Computed values

When TaNbN in Cm ((001) biaxial strain, ε∥ = +4.5%, ε⊥ = 0) is calculated with LAK, the N(E) within ~0.2 eV of EF is 0.347 states/eV per atom.
We ran DFT (PBEsol) on Co3Pd4Sn4 in P3m1 and found that its enthalpy of formation is -0.23 eV per atom.